Computed values

Sc2Se3 (Pnma)
functional: rVV10
ΔH<sub>f</sub>: -1.6 eV per atom

ZrS (P-62m)
functional: OFR2
ΔH<sub>f</sub>: -1.5 eV per atom

Zn7S3Te4 (Imm2)
functional: MACE-MPA-0 (machine-learned potential)
ΔH<sub>f</sub>: -0.6 eV per atom

Ga<sub>4</sub>Al<sub>3</sub>NSb<sub>6</sub> (R3m)
functional: r2SCAN+D3(BJ)
remark: doubtful: it includes the strain energy of another functional's geometry
ΔH<sub>f</sub>: -0.1 eV per atom

Zn4Hg2Se2TeS3 (C2)
functional: r²SCAN
ΔH<sub>f</sub>: -0.6 eV per atom

YPt5Al2 (I4/mmm)
functional: r²SCAN
ΔH<sub>f</sub>: -1.1 eV per atom

CsZnAs (P6<sub>3</sub>/mmc)
functional: r²SCAN
ΔH<sub>f</sub>: -0.6 eV per atom

Hf3TiPd2 (P4mm)
functional: LDA
remark: doubtful: it includes the strain energy of another functional's geometry
ΔH<sub>f</sub>: -0.5 eV per atom

MgZr3 (Pmm2)
functional: PET-OMat-S (machine-learned potential)
ΔH<sub>f</sub>: 0.1 eV per atom

HfTeH<sub>2</sub> (Pmn2<sub>1</sub>)
functional: RPA@r2SCAN
ΔH<sub>f</sub>: -0.5 eV per atom

ZrNbAl<sub>3</sub>Ga (R3m)
functional: PET-MAD-S 1.6 (machine-learned potential)
ΔH<sub>f</sub>: -0.5 eV per atom

CdSe (R3m)
functional: PBEsol
ΔH<sub>f</sub>: -0.6 eV per atom
observed: CdSe (P63mc): formation enthalpy = -145.62 kJ/mol

ScPt<sub>6</sub>In (P4/mmm)
functional: PET-OMat-S (machine-learned potential)
ΔH<sub>f</sub>: -0.7 eV per atom

RbVI3 (P63/mmc)
functional: MACE-MPA-0 (machine-learned potential)
remark: not the ground state
ΔH<sub>f</sub>: -1.0 eV per atom

RbPtH<sub>2</sub> (Cmcm)
functional: PET-MAD-S 1.6 (machine-learned potential)
ΔH<sub>f</sub>: -0.3 eV per atom

SrCO3 (Imm2)
functional: AM05
remark: doubtful: it includes the strain energy of another functional's geometry
ΔH<sub>f</sub>: -2.2 eV per atom
observed: SrCO3 (strontianite, Pnma): formation enthalpy = -1218 kJ/mol (298 K)